DFT results

Compound & Space group & System & Method & Remark & Result \\
\hline
ζ-Nb2O5 & - & Ge_Nb center, 1/8 substitution & HSE & - & unit-cell edge length a 12.74 Å; length of lattice vector b 4.861 Å; c-axis lattice parameter 5.515 Å; avg. dopant–NN distance (6 neighbors) 1.901 Å; change in average atomic volume -1.454 % \\
TiAu2Zn2 & Cmcm, orthorhombic & (001) face, 8.6-Å-thick slab & vdW-DF-cx & - & near-Fermi-level density of states (DOS, window half-width ≈ 0.2 eV) 0.643 states/eV per atom \\
SrMg3La2 & P4/mmm, tetragonal & (110) face, 5.6-Å-thick slab & v2-sregTM & - & WF 3.21 eV \\
In6ReO12 & R-3, rhombohedral & V_O^{0} center (3-fold site), 38-atom supercell & r²SCAN & - & theoretical largest E_g near the Fermi energy 1.646 eV; theoretical E_gap (HOMO-LUMO) 0.000 eV \\
Ta4AuC2As & P-6m2 & (11-20) surface, 8.1 Å film & HSE & - & near-Fermi-level density of states (DOS, window half-width ≈ 0.2 eV) 0.403 states/eV per atom \\
MnS5F & P1 & sheet, 1 layer & HSE & - & magnetic moment 0.49 Bohr magnetons per atom \\
Hf4SnC2Bi & P-6m2, hexagonal & - & HISS & doubtful & near-Fermi-level density of states (DOS, window half-width ≈ 0.4 eV) 0.309 states/eV per atom \\
CrZn4 & I4/m, tetragonal & (110) face, 4.2-Å-thick slab & MACE-MPA-0 (machine-learned potential) & - & surface energy σ 0.88 J m-2 \\
MgIn2Ga & I-4m2, tetragonal & (110) face, 8.8-Å-thick slab & SevenNet-l3i5 (machine-learned potential) & - & surface energy σ 0.36 J m-2 \\
dolomite-type MnB2SnO6 & - & H_i^{0} center, 40-atom supercell & mTASK & - & total spin magnetic moment of the cell 19 μB; largest local magnetic moment (spin contribution) 4.705 μB \\
IrSnS4 & C2/m, monoclinic & ultrathin sheet, 1 monolayer & HSE12 & - & theoretical band gap 0.00 eV \\
Co3PdNi3 & I4mm, tetragonal & V_Ni^{0} center (next to 8 Co and 4 Ni), pure-element reservoirs, 35-atom supercell & r²SCAN & - & formation enthalpy 1.76 eV \\
CeRuSn & C2/m, monoclinic & (010) face, 9.5-Å-thick slab & PET-OMat-S (machine-learned potential) & - & surface energy σ 0.96 J m-2 \\
Mg3Cd4S6Se & Cm & Au substituting for Cd (site 1 of 4), 1 in 8 & mBEEF & doubtful: it includes the strain energy of another functional's geometry & substitution energy 2.36 eV \\
W & Pm-3n & Mg substituting for W (12-fold site), 1 in 32 & r²SCAN & - & substitution energy 1.87 eV \\
PdInPb & Ima2, orthorhombic & - & HSE & - & near-Fermi-level density of states (DOS, window half-width ≈ 0.4 eV) 0.322 states/eV per atom; shear modulus (VRH average) 30.97 GPa; Young's modulus (Voigt–Reuss–Hill average) 82.07 GPa; highest Γ-point phonon frequency of the simulation cell 173.8 1/cm; energy relative to the composition-weighted average of PdIn2 and PdPb2 in their I4/mcm forms 0.059 meV per atom; ν (Hill average) 0.325 \\